Calculated properties

HSE06 on r2SCAN geometries gives an O atom (bonded to 1 In and 3 Zn; 3.02 Å from the defect) at an O vacancy holding one H (charge -1; as H on metal; the missing O was bonded to 4 Zn; nearest metals Zn at 1.8 Å, Zn at 1.8 Å, Zn at 2.0 Å, Zn at 2.1 Å and Zn at 2.9 Å) in a-In-Zn-O (cation ratio In:Zn = 1:2) (remark: such values missed their lab check; a learned potential made the glass; it may ionize in a larger cell; metals trap two of the electrons, and in HSE06 such forms are almost never as stable as charge +1) an oxygen-17 quadrupolar coupling C_Q of 1.33 MHz. binary-encounter-Bethe (BEB) theory on G0W0 levels//ωB97X-D3(BJ) predicts that gaseous CuHCl (name: chlorohydridocopper) (remark: not checked against measurements) has a ⟨σ_ion v⟩ for Maxwellian electrons at kT_e = 2 eV of 1.6e-16 m³/s, a ⟨σ_ion v⟩ for Maxwellian electrons at kT_e = 3 eV of 1.4e-15 m³/s, a ⟨σ_ion v⟩ for Maxwellian electrons at kT_e = 5 eV of 9.8e-15 m³/s and a ⟨σ_ion v⟩ for Maxwellian electrons at kT_e = 10 eV of 5.1e-14 m³/s. HSE06-D3(BJ)//r2SCAN+rVV10 gives the reaction O-H* + O-Zr(NEtMe)3* → (O)2Zr(NEtMe)2* + HNEtMe (later ligand exchange; following O-H* + Zr(NEtMe)4 → O-Zr(NEtMe)3* + HNEtMe; the grafted Zr is bonded to one O and two OH of the surface) on hydroxylated Al2O3(0001) of the α phase, with 15.3 bridging OH groups per nm² (in-plane supercell area of 1.37 nm²) a lowest unoccupied eigenvalue of the final-state slab (E_vac = 0, any gas-phase product removed) of -0.97 eV. r2SCAN gives a nearest-neighbor Ta_Hf–Sn_Hf pair in monoclinic hafnium oxide (net magnetization 1 μB (q = -2), 2 μB (q = -3)) (remark: the pair isn't bound at some charges; one charge would lose its carrier to a band; such barriers missed their lab check, and real ones can be far lower) a height of the crossing point above the initial-state minimum in the configuration coordinate diagram, electron capture at q = -2 of 0.25 eV. HSE06 predicts that a V_O–N complex near the interface of Al2O3 with As-terminated GaAs(001) (1.8 Å into amorphous Al2O3 from interface 1, the upper As-terminated GaAs(001) face against Al2O3) (remark: one site in one model; shallow levels aren't counted) has a stable charge state across the GaAs band gap of -1 e. optB88-vdW//rev-vdW-DF2 gives Si3H8* dissociation to SiH3SiH2SiH2* + H* on the (111) face of Si-terminated NiSi2 carrying 7.8 CO per nm² (in-plane cell area 1.15 nm²) (remark: the same calculation in rev-vdW-DF2 missed its lab check on clean surfaces' barriers; the surface itself rearranges; the layer rearranges into a lower form than its reference; an adsorbed state may be short-lived; the layer has a lower arrangement that the search missed; counts from the reactant's rearranged layer; the top may be too high, as its layer is in a higher form than the reactant's; the layer is metastable) a forward barrier Ea,fwd, referenced to the adsorbed reactant of 0.73 eV. RPBE on rescaled r2SCAN geometries gives an added boron atom in amorphous Ti35Si22N43 (mean over sampled cells, zero-point vibrations neglected) (remark: not checked against measurements; a most stable site has a host atom moved to another place, and a lower one may have been missed; an unconverged hop may be higher; for H in metallic glasses such barriers are mostly above the measured ones; a learned potential made the glass) an activation energy of the diffusion coefficient of 2.04 eV. r2SCAN+rVV10 predicts that Sr/Sn co-doped rocksalt GaN with 4.17% Sr and 4.17% Sn on the cation sites (0 GPa, Ga44Sr2Sn2N48 quasirandom supercell, single configuration) (remark: not checked against measurements) has a unit-cell parameter a of 4.283 Å. LAK on r2SCAN geometries predicts that an O atom (bonded to 2 In and 2 Zn; 3.31 Å from the defect) at an O vacancy (charge 0; the missing O was bonded to 1 In and 2 Ga; nearest metals Ga at 1.5 Å, In at 1.9 Å, Ga at 2.2 Å, Ga at 3.4 Å and Ga at 3.5 Å) in amorphous In-Ga-Zn oxide (In:Ga:Zn = 3:2:1) (remark: such values missed their lab check; a learned potential made the glass) has an oxygen-17 quadrupolar coupling C_Q of -2.41 MHz. transition-state theory with Eckart tunneling on CCSD(T)//ωB97X-D3(BJ) gives GaH(CH3)2 + SiH4 → GaH2(CH3) + SiH3CH3 (gas-phase ligand exchange) (remark: not checked against measurements; its basis overbinds saddles with such heavy atoms, so the barrier is probably too low) a log10 k at 100 °C (high-pressure limit, k in cm³ molecule⁻¹ s⁻¹) of -30.2, a log10 k at 200 °C (high-pressure limit, k in cm³ molecule⁻¹ s⁻¹) of -26.6, a log10 k at 300 °C (high-pressure limit, k in cm³ molecule⁻¹ s⁻¹) of -24.3 and a log10 k at 400 °C (high-pressure limit, k in cm³ molecule⁻¹ s⁻¹) of -22.7. PBEsol gives a single Sn adatom at an A step (with a square microfacet) of Ti(0001) (remark: the same calculation in r2SCAN+rVV10 missed its lab check on metal adatoms) an E_ads at the step foot (vs. free atom, negative = bound) of -5.181 eV. DD-RSH-CAM predicts that B on Sb's site in stibnite Sb2S3 in Pnma (on the 4c site with 6 S neighbours at a mean 2.84 Å) has a closest boron–sulfur distance, charge state 0 of 1.83 Å, a displacement of B from the lattice site in charge state 0 of 1.14 Å, a closest boron–sulfur distance, charge state -2 of 1.78 Å and a displacement of B from the lattice site in charge state -2 of 1.39 Å. r2SCAN molecular dynamics gives one impact of a neutral 50 eV Ar atom on GaN(0001) with three Cl for every four top Ga atoms (0° incidence, targeted 0.1 Å from the highest atom, which is Cl, passing 0.13 Å from Cl 2.1 Å over the top and 0.40 Å from Ga level with the top, 0 K slab, z positive into the surface from the host's highest atom) (remark: one trajectory, not a mean) a projectile–nearest-atom separation at 0.8 fs of 3.67 Å, a projectile–nearest-atom separation at 5 fs of 3.02 Å, a projectile–nearest-atom separation at 9.2 fs of 2.38 Å, a projectile–nearest-atom separation at 13.5 fs of 1.76 Å, a projectile–nearest-atom separation at 18.8 fs of 1.35 Å and a projectile–nearest-atom separation at 20.1 fs of 1.38 Å. r2SCAN ΔSCF on r2SCAN+rVV10 geometries predicts that a C atom (in CH2O; bonded to 2 H and O, and to Al of the surface) of the adsorbed product of the step OMe* → H2C=O* + H* (earlier: OMe is adsorbed alone) on bare Al(111) (coverage 0.91 per nm²) (remark: its lab check passed, but had no case like this; the product may have lower forms) has a C 1s core-level binding energy (CLBE, Fermi-level reference, aligned to one measured peak) of 284.86 eV. r2SCAN gives the point defect Pt_Si in zinc-blende Si0.5Ge0.5 in F-43m, no. 216 (atomically ordered alloy, defect with charge q = -2) (remark: such values missed their lab check; metastable, as the same atoms form a lower defect; the ground state's spin is unsure; one k-point can split like atoms by about 0.3 eV; the frozen core may make Si's shifts 10 to 20% too large) a ΔEB(Si 2p) relative to the perfect crystal (initial state, mean of 2 atoms 3.8 Å from the defect centre) of -0.49 eV, a Si 2p BE(defective) − BE(pristine), initial state only, 4-atom mean for the lower-valued of 2 kinds of site at 3.9 Å from the defect centre of -0.59 eV, an initial-state ΔEB(Si 2p) w.r.t. perfect crystal (avg. of 2 atoms at r = 3.9 Å from defect center, higher-valued of 2 site types at this r) of -0.50 eV, a ΔEB(Si 2p) relative to the perfect crystal (initial state, mean of 3 atoms 4.0 Å from the defect centre) of -0.67 eV and a Si 2p XPS binding energy shift from the pristine host (initial-state approximation, one atom 4.1 Å away from the defect center) of -0.66 eV. r2SCAN+rVV10 gives a gain peak (mostly the rock of CH3 bonded to O) in the infrared difference spectrum (after less before, reacting groups only, field normal to the surface, 20 cm-1 line width) of the step Si-H* + SiPh(OMe)3 → Si-SiPh(OMe)2* + MeOH on H-saturated Si(100)-2×1 (two H per dimer, one on each Si) (in-plane cell area of 1.2 nm²) (remark: not checked against measurements; the product may have lower forms) an increase in infrared intensity per cell (equivalent single line of the same height) of 1.3 km/mol. r2SCAN+rVV10 gives rearranged bare C54-TiSi2(001) carrying 7.7 adsorbed Br per nm² (surface area of 1.57 nm² per cell) (remark: a rebuilt layer, which a real surface needn't reach) an E_vac − EF of 5.40 eV and a work function change relative to the unmodified surface of 0.90 eV. r2SCAN molecular dynamics predicts that the recoil ejection of MoF from the surface of molybdenum (100) (clean starting surface, added fluorine coverage 7.6 nm⁻²) (MoF kicked as a unit along the outward surface normal, shared ligands included, bound by 8 Mo-Mo and 1 F-Mo bonds, Mo 1.60 Å below the topmost atom, 0.79 nm² supercell, T = 0 K, one 7.767 eV recoil trajectory) has a mag. moment on the MoF (atomic spheres, 15.51 fs) of 0.00 Bohr magnetons, a mag. moment on the MoF (atomic spheres, 32.62 fs) of 2.79 Bohr magnetons, a mag. moment on the MoF (atomic spheres, 51.42 fs) of 3.32 Bohr magnetons, a mag. moment on the MoF (atomic spheres, 73.06 fs) of 3.62 Bohr magnetons, a mag. moment on the MoF (atomic spheres, 102.48 fs) of 3.74 Bohr magnetons and a mag. moment on the MoF (atomic spheres, 134.8 fs) of 3.86 Bohr magnetons. harmonic transition-state theory on optB88-vdW//rev-vdW-DF2 gives the reaction CoCp(CO)2* → Co(CO)2* + (Cp)* on Co/Si-terminated CoSi(100) precovered with 5.1 I per nm² (in-plane cell area 1.56 nm²) (remark: the same calculation in rev-vdW-DF2 missed its lab check on clean surfaces' barriers; DFT didn't follow the whole path; may be too fast, as any rise to the separated fragments isn't counted) a log10 of the forward rate coefficient in s⁻¹ at 200 °C of -1.5, a log10 of the forward rate coefficient in s⁻¹ at 300 °C of 1.1, a log10 of the forward rate coefficient in s⁻¹ at 400 °C of 2.9 and a log10(sr) at 300 °C, with sr the reactive sticking coefficient without blocking by the layer of -13.5. transition-state theory on RPBE with PBEsol's prefactor predicts that In_1 on Pd(111) (remark: the same calculation in r2SCAN+rVV10 missed its lab check on barriers; the slab's magnetism may be an artefact) has a site-to-site jump frequency per path along the easiest direction at 25 °C of 5.6e+10 s⁻¹. r2SCAN+rVV10 predicts that a Ga atom (in C6H18ClGaSbSi2; bonded to Cl and Sb, and to 2 O of the surface) of the adsorbed product of the step O-GaCl2* + Sb(SiMe3)3 → O-GaCl(Sb(SiMe3)2)* + SiMe3Cl (earlier: GaCl3 monomer binds at O-H and loses Cl as HCl) on (101) face of alpha-cristobalite SiO2 carrying 4.9 hydroxyls per square nanometre as single silanols (at a coverage of 0.61/nm²) (remark: the product may have lower forms) has a Ga–Cl bond length of 2.20 Å, a Ga–Sb bond length of 2.56 Å, a d_min(Ga_ads–O_surf) of 1.82 Å, a length of the longest bond from gallium to surface oxygen of 2.13 Å and a perpendicular height above the outermost heavy atom of the adsorbate-free substrate of 0.9 Å. DD-r2SCAN gives Li on Al's site next to Mg on Al's site in wurtzite AlN in P63mc (in its lowest form at each charge) (remark: the spin is unsure; its two charges lie on unlike sites or axes; not checked against measurements) an ε(-/0) − Ev of 1.44 eV, a d(ET − EV)/dp, 0/-1 level of -1 meV/GPa and a pressure coefficient of the energy separation from the (0/-1) level up to the CBM of 45 meV/GPa. binary-encounter-Bethe (BEB) theory on Hartree-Fock orbitals with an ωB97M-V threshold gives gaseous SnF3I (name: trifluoroiodotin) (remark: this method missed its lab check) a maximum total electron ionization cross section σ_max of 9.74 Å². B2GP-PLYP-D3(BJ)//ωB97X-D3(BJ) predicts that the gas-phase ion-pair formation e⁻ + Pt(MeCp)Me2(NH2) → Pt(MeCp)Me(NH2)⁺ + CH3⁻ + e⁻ (remark: not checked against measurements) has a thermodynamic threshold energy at 0 K of 8.01 eV. HSE06 predicts that an In vacancy near the In-terminated InAs(001)/HfO2 interface (in InAs, 1.0 Å from HfO2/InAs interface 2, lower cation-terminated InAs(001) face, site coordinated by 2 As and 2 O) (remark: one site in one model; the defect moves or rebonds away from this site; this method missed its lab check) has an a_iso (115In, atom with the most spin, q = +2) of 3531.1 MHz. HSE06 on r2SCAN geometries predicts that an O atom (bonded to 2 In and 2 Ga; 2.44 Å from the defect) at an O vacancy with one H 2.8 Å away (charge -1; as H on metal; the missing O was bonded to 2 In and 2 Ga; the metals nearest to the vacant site are In at 1.8 Å, Ga at 1.9 Å, In at 2.2 Å, Ga at 2.5 Å and Ga at 3.6 Å) in a-In-Ga-O (cation ratio In:Ga = 2:1) (remark: such values missed their lab check; a learned potential made the glass; metals trap two of the electrons, and in HSE06 such forms are almost never as stable as charge +1; includes a lasting rearrangement of the glass) has an oxygen-17 quadrupolar coupling C_Q of -2.97 MHz. PBEsol on HSE06 geometries gives Al on Zr's site next to W on Hf's site in HfZrO4 in Pc (polar orthorhombic phase, Hf and Zr in alternate (001) planes, charge -3, spin 1, about C1 symmetry, nucleus: Zr with 7 O at 2.04 to 2.29 Å, 3.44 Å from the atom with the most spin) (remark: hardly checked against measurements for such a metal; the isotropic part is numerically unsure by about 3 MHz; the isotropic part lacks core polarization) an a_iso(⁹¹Zr) of -7.46 MHz. rev-vdW-DF2//r2SCAN+rVV10 predicts that the reaction BCl3(g) → BCl2* + Cl* (dissociative adsorption; BCl2 goes to the Ge atom and Cl to the Sn atom) at neighbouring atoms of two dimers in one row (bare Ge and bare Sn) on otherwise hydrogen-covered germanium (001)-(2×1) surface (A = 2.56 nm² per surface cell) (remark: not checked against measurements) has a reaction energy with the separated reactants as the zero of energy, to the product of -1.21 eV. optB86b-vdW on r2SCAN geometries predicts that vacancy-mediated antimony diffusion in trimolybdenum silicide in Pm-3n, no. 223 (substitutional on the Mo site, paired with V_Mo) (remark: not checked against measurements) has a vacancy–solute binding energy, positive for attraction of 1.59 eV. HSE06 + one-dimensional multiphonon theory predicts that a nearest-neighbor V_N–Hf_Si pair in β-silicon nitride (3-fold Si-coordinated N site, mean distance 1.73 Å, total magnetic moment 1 μB for q = 0 and 0 μB for q = -1) (remark: other routes probably dominate; such values missed their lab check badly, and real capture can be far faster) has a direct MPE hole capture cross section at 150 K (initial charge -1) of 4.4e-24 cm², a direct MPE hole capture cross section at 450 K (initial charge -1) of 3.2e-23 cm², a hole trapping coefficient at 300 K via direct multiphonon emission, trap charge state -1 prior to capture of 9.7e-17 cm³/s and a local Arrhenius activation energy of the cross-section for capturing a hole at charge -1, near 300 K of 0.06 eV. HSE06 on r2SCAN geometries predicts that InP (F-43m) with a substitutional thallium concentration of 1.2×10²¹ cm⁻³ (6.25% of the indium sublattice) (neutral dopants in a periodic supercell, lattice constants fixed at the undoped r2SCAN+rVV10 values, without SOC) (remark: not checked against measurements) has a CB velocity ratio (doped/undoped, corrected for zone folding, at the EF expected for 1 e⁻ per dopant) of 1.01, an unfolded CB spectral weight at EF assuming 1 e⁻ per dopant of 80 %, a thallium admixture in the conduction band at the level reached if each dopant gave one electron of 14 % and a contribution of the replaced host atom to the conduction band before doping, at the Fermi level for one electron per dopant of 3.5 %. r2SCAN predicts that an O atom (bonded to 3 Ga; 2.90 Å from the defect) at an O vacancy holding one H (charge +1; as H on metal; the missing O was bonded to 2 Ga and 1 Zn; nearest metals Ga at 1.8 Å, Ga at 2.2 Å, Zn at 2.4 Å, Ga at 2.9 Å and Ga at 3.1 Å) in a-Ga-Zn-O (cation ratio Ga:Zn = 5:1) (remark: such values missed their lab check; a learned potential made the glass) has an oxygen-17 quadrupolar coupling C_Q of 6.10 MHz and an asymmetry ηQ of the quadrupole coupling tensor of 0.28.